Computed values

When YRuPbSi (yttrium ruthenium lead silicide) (P2₁/m, No. 11) is calculated with r²SCAN+rVV10, the DOS within ~0.4 eV of E_F is 0.348 states/eV per atom. We ran HSE06 on a neutral Mg-on-Ca antisite (site 2 of 3) in Ca5Mg (P-6m2) (24-atom cell) and found that its DOS within ~0.4 eV of E_F is 0.853 states/eV per atom. When YIrO5 (C2/c) is calculated with r2SCAN, the DOS within ~0.4 eV of E_F is 0.555 states/eV per atom. When the Sc-Pd-Ni compound ScPdNi₄ (F-43m, No. 216) is calculated with LDA, the DOS within ~0.4 eV of E_F is 1.302 states/eV per atom. We ran r2SCAN on neutral Ca_Se (next to 3 Ca, 2 Sr and 1 Y) in SrCa₂YSe₄ (strontium calcium yttrium selenide) (P2/m, No. 10) (supercell of 32 atoms) and found that its DOS within ~0.4 eV of E_F is 0.399 states/eV per atom. When Pt_Pd in Er-Pd-Cu compound ErPdCu₄ (F-43m, No. 216) (sublattice concentration 1/4) is calculated with HISS (remark: doubtful: the cells may be in different spin or electronic states, so their differences needn't come from the stated change), the DOS within ~0.4 eV of E_F is 0.364 states/eV per atom, the DOS spin polarization near E_F is 6.79 %, the M_tot per cell is 13.72 Bohr magnetons and the highest spin magnetic moment among all atomic sites is 3.094 Bohr magnetons. When neutral Va_Pd (site 1 of 4) in Pd-In compound Pd₇In₃ (C2/m, No. 12) (supercell of 30 atoms) is calculated with PBEsol (remark: doubtful: it relaxed to a cell whose proportions differ from the given one's by over 8%), the DOS within ~0.4 eV of E_F is 0.361 states/eV per atom. When Nb12Pd3In (Pmmm) is calculated with HSE06, the DOS within ~0.4 eV of E_F is 0.841 states/eV per atom. We ran AM05 on neutral Va_Nb (site 2 of 2) in Ca₂Nb₃O₈ (calcium niobium oxide) (C2/m, No. 12) (supercell of 26 atoms) (remark: doubtful: a missing or small moment may come from starting with too little spin, or none) and found that its DOS within ~0.4 eV of E_F is 0.114 states/eV per atom. We ran r²SCAN+SOC on a neutral Ta interstitial in Ta7NbN4 (P3m1) (48-atom cell) and found that its DOS within ~0.4 eV of E_F is 0.428 states/eV per atom. We ran PBEsol on Sc_Zr (6-fold site) in hexagonal ZrO (P-62m, No. 189) (Sc doping level: 5.56%) and found that its DOS within ~0.4 eV of E_F is 0.099 states/eV per atom. When a neutral In vacancy (site 1 of 3) in Au4In3Sn2Sb (P3m1) (30-atom cell) is calculated with PBEsol, the DOS within ~0.4 eV of E_F is 0.396 states/eV per atom. When Mo_V in A15 V₃Sn (Mo doping level: 16.7%) is calculated with HSE06, the DOS within ~0.4 eV of E_F is 0.702 states/eV per atom. We ran r2SCAN on neutral Va_Ti in Sr₃Ti₂AlO₉ (strontium titanium aluminum oxide) (P-3m1, No. 164) (supercell of 45 atoms) and found that its DOS within ~0.4 eV of E_F is 0.648 states/eV per atom. When neutral Va_C in TaNbC (tantalum niobium carbide) (P3m1, No. 156) (supercell of 27 atoms) is calculated with r2SCAN, the DOS within ~0.4 eV of E_F is 0.426 states/eV per atom. When the Cu-Al-Ag compound Cu₁₂AlAg₃ (Immm, No. 71) is calculated with r2SCAN (remark: doubtful: the k-mesh, or the interpolation on it, may be too coarse), the DOS within ~0.4 eV of E_F is 0.288 states/eV per atom and the mixing energy relative to Cu₃Al and Cu₃Ag in the Immm structure is -0.372 meV/atom. We ran optPBE-vdW on neutral Va_Mg (next to 10 Mg and 2 Zr) in Mg-Zr-Ni compound Mg₁₄ZrNi (P-6m2, No. 187) (supercell of 32 atoms) and found that its DOS within ~0.4 eV of E_F is 0.542 states/eV per atom. When W_Ti (site 1 of 3) in Ti-Co compound Ti₅Co₃ (P4/mmm, No. 123) (sublattice concentration 1/20) is calculated with OFR2, the DOS within ~0.4 eV of E_F is 0.841 states/eV per atom, the DOS spin polarization near E_F is 19.09 % and the highest spin magnetic moment among all atomic sites is 0.970 Bohr magnetons. When Ti5VPd3 (Fmm2) is calculated with HSE06, the DOS within ~0.4 eV of E_F is 0.567 states/eV per atom. When Sn substituting for As in Rb4PtAs2 (R-3m) (1 in 8) is calculated with PBEsol, the DOS within ~0.4 eV of E_F is 0.659 states/eV per atom. When Se substituting for Te in Sc2SbTe (P4/mmm) (1 in 8) is calculated with LDA, the DOS within ~0.4 eV of E_F is 0.511 states/eV per atom. We ran r²SCAN+rVV10 on B substituting for C in Ti3AuC (Pm-3m) (1 in 8) and found that its DOS within ~0.4 eV of E_F is 0.548 states/eV per atom. When the Y-Ag-Pd-Bi compound YAgPd₄Bi₂ (P4/mmm, No. 123) is calculated with PBEsol, the DOS within ~0.4 eV of E_F is 0.482 states/eV per atom and the mixing energy relative to YPd₂Bi and AgPd₂Bi in the P4/mmm structure is -9.924 meV/atom. When the Y-Ru-Rh compound Y₄Ru₃Rh (P4/mmm, No. 123) is calculated with SCAN+rVV10, the DOS within ~0.4 eV of E_F is 0.616 states/eV per atom. We ran r2SCAN on VMo₃B₄ (vanadium molybdenum boride) (Pm, No. 6) and found that its DOS within ~0.4 eV of E_F is 0.469 states/eV per atom. When Cd substituting for Al in W2MoAl (P42/mmc) (1 in 8) is calculated with EV93, the DOS within ~0.4 eV of E_F is 0.393 states/eV per atom. When neutral Va_Al in Ca-Pd-Al compound Ca₂PdAl₃ (R-3m, No. 166) (supercell of 24 atoms) is calculated with optB88-vdW, the DOS within ~0.4 eV of E_F is 0.498 states/eV per atom. When the Mn-Fe-Pd-Ni compound MnFe₅PdNi₃ (P4mm, No. 99) is calculated with r2SCAN, the DOS within ~0.4 eV of E_F is 0.657 states/eV per atom, the DOS spin polarization near E_F is -54.47 % and the highest spin magnetic moment among all atomic sites is 3.575 Bohr magnetons. When the Rh-Pt compound Rh₅Pt₂ (I4/mmm, No. 139) is calculated with r2SCAN, the DOS within ~0.4 eV of E_F is 1.396 states/eV per atom. We ran GAM on RuCoNiAl3 (P4mm) and found that its DOS within ~0.4 eV of E_F is 0.482 states/eV per atom. When the Ag-Au-Cu-Sn compound Ag₇AuCuSn₂ (Cm, No. 8) is calculated with r2SCAN, the DOS within ~0.4 eV of E_F is 0.276 states/eV per atom. We ran LDA on Ba4Sr8Mg3In (I4mm) and found that its DOS within ~0.4 eV of E_F is 1.030 states/eV per atom.